| Compound | Space group | System | Theory | Remark | Lowest charge at which the defect is stable [e] |
|---|---|---|---|---|---|
| Hf1 O2 | Pca21, orthorhombic | Zr substitutional on Hf neighboring a Mg substitutional on Hf | HSE06 | shallow levels aren't counted | -2 |